Simulation summary

Formula  Space group  Theory  Mean electron mass [electron masses]
Tl2TiCl2Br4  C2/m  DFT-r2SCAN  1.82